Calculated properties

At the RPBE//rev-vdW-DF2 level, the elementary step *O3 → *O2 + *O on Ru(0001) in the presence of 1.9 adsorbed MeCp per nm² (slab area 1.59 × 10⁻¹⁴ cm² per cell) (remark: an adsorbed state may be short-lived; no saddle, as the path falls straight to the products; a reactant or product has no intact minimum) shows a height of the proposed path's energy maximum above the individually adsorbed products of 2.91 eV.